Computed values

Formula	Space group	System	Method	Remark	Result
zinc-blende Ge0.5Si0.5	-	oxygen atom occupying a germanium lattice site, ordered model, neutral, O relaxed off the site, like an interstitial beside a vacancy, 1e20 defects/cm³	PBEsol (partly with r2SCAN force constants) + T-matrix and Boltzmann transport	the same calculation in r2SCAN missed its lab check; from a small supercell, whose images affect the defect strongly; the real, disordered material conducts heat much less well; sensitive to a small gap between the defect's levels	avg. phonon-defect relaxation rate 1/τ_def (f = 0.5 THz) 0.084 ns⁻¹; avg. phonon-defect relaxation rate 1/τ_def (f = 1 THz) 1.5 ns⁻¹; avg. phonon-defect relaxation rate 1/τ_def (f = 1.5 THz) 12 ns⁻¹; avg. phonon-defect relaxation rate 1/τ_def (f = 2 THz) 89 ns⁻¹; avg. phonon-defect relaxation rate 1/τ_def (f = 3 THz) 110 ns⁻¹; avg. phonon-defect relaxation rate 1/τ_def (f = 4 THz) 120 ns⁻¹
3C-SiC	F-43m, no. 216	interstitial nitrogen atom, neutral, 1 unpaired electron, 1e20 defects/cm³	HSE06 (partly with r2SCAN force constants) + T-matrix and Boltzmann transport	the same calculation in r2SCAN missed its lab check; leaves out scattering by the defect's spin or reorientation; from a small supercell, whose images affect the defect strongly	avg. phonon-defect relaxation rate 1/τ_def (f = 2 THz) 0.37 ns⁻¹; avg. phonon-defect relaxation rate 1/τ_def (f = 3 THz) 2.6 ns⁻¹; avg. phonon-defect relaxation rate 1/τ_def (f = 4 THz) 20 ns⁻¹; avg. phonon-defect relaxation rate 1/τ_def (f = 6 THz) 140 ns⁻¹; avg. phonon-defect relaxation rate 1/τ_def (f = 8 THz) 120 ns⁻¹; avg. phonon-defect relaxation rate 1/τ_def (f = 12 THz) 77 ns⁻¹